Simulation summary

- Al4PtCo3 (Im-3m): PBEsol+SOC net magnetization 0.2 μB per atom
- CsTiI3 (P63/mmc): HSE12 net magnetization 0.4 μB per atom